Computed values

Compound, System, Functional, Remark, Molecular adsorption energy (negative if bound) [eV]
bare TiN(100), "bis(ethylbenzene)molybdenum adsorbed on a full inhibitor layer of acetic acid (bound by AcOH → C2H3O2* + ½ H2; 5.6 per nm²), 1.78 nm² cell", rev-vdW-DF2//r2SCAN+rVV10, not checked against measurements, -0.40
amorphous SiO2 with 4.1 OH per nm², "tetraisopropoxohafnium adsorbed on a full inhibitor layer of (dimethylamino)trimethylsilane (bound by SiMe3(NMe2) + H* → SiC3H9* + C2H7N; 2.8 per nm²), less one molecule per cell,, 1.45 nm² cell", ωB97M-V//r2SCAN+rVV10, not checked against measurements; crowded by its periodic images; one patch of a glass that a learned potential made; the slab has a lower form, -1.01
a-MoO₃ with 4.1 OH/nm² (Mo native oxide model), "HfCl4 adsorbed on a full inhibitor layer of acetylacetone (enol) (bound by Hacac + OH* → C5H7O2* + H2O; 4.1 per nm²), A = 1.46 nm² per cell", r2SCAN+rVV10, "not checked against measurements; one patch of a glass that a learned potential made; the inhibitor has turned some surface atoms into loose molecules, and may etch", -1.40
"OH-covered Cu₂O(100) (5.6 bridging OH per nm²), a model for native Cu oxide", "tricarbonyl(trimethylenemethane)ruthenium adsorbed on a full inhibitor layer of butanethiol (bound by BuSH + OH* → C4H9S* + H2O; 5.6 per nm²), A = 1.43 nm² per cell", r2SCAN+rVV10, not checked against measurements, -0.38
bare C54-TiSi2(001), "tricarbonyl(trimethylenemethane)ruthenium adsorbed on a full inhibitor layer of acetylacetone (enol) (bound by Hacac → C5H7O2* + H*; 2.6 per nm²), 1.57 nm² cell", r2SCAN+rVV10, not checked against measurements; the slab has a lower form, -0.49
"Ru(0001), with a full layer of H in fcc hollows", "HfCl4 adsorbed, 1.01 nm² cell", RPBE//r2SCAN+rVV10, not checked against measurements, 0.27
bare (111) face of copper, "chlorotrimethylsilane adsorbed, A = 0.88 nm² per cell", rev-vdW-DF2//r2SCAN+rVV10, this method missed its lab check on desorption, -0.42
a-Ta₂O₅ with a surface OH coverage of 4.7 per nm², "tetrakis(dimethylamido)hafnium adsorbed on a full inhibitor layer of butylphosphonic acid (bound by BuPO3H2 + OH* → PC4H10O3* + H2O; 4.7 per nm²), A = 1.27 nm² per cell", rev-vdW-DF2//r2SCAN+rVV10, not checked against measurements; one patch of a glass that a learned potential made; the slab has a lower form, -0.63